According to band alignment in G0W0 (on r²SCAN's bands), the (01-1) BiZrO4 surface (space group P-1, triclinic) (remark: about 0.4 eV more on a face of like energy) has an E_CBM − E(H⁺/H₂) at pH 7 (G0W0, vacuum energy scale) of -0.56 eV and a limiting overpotential available for splitting neutral water at the most stable facet from one-shot GW of -0.56 eV.